Q: What does PBEsol ΔSCF on r²SCAN+rVV10 geometries give for a surface Hf atom (bonded to 6 O, and to C of the adsorbate; 1.6 Å below the adsorbate-free surface's top heavy atom) beside intact adsorbed hexafluorobutadiene on hydroxyl-covered monoclinic HfO2(-111) with OH densities of 2.3 nm⁻² (terminal) and 2.3 nm⁻² (bridging) (0.76 nm⁻² coverage) (remark: its lab check passed, but had no case like this; its calibration, in a metal, may not carry over; a bond of the surface opens; less sure for a transition metal in a compound)?
A: The Hf 4f7/2 XPS binding energy referred to the vacuum level of the surface before adsorption and calibrated to a single measured peak is 20.69 eV.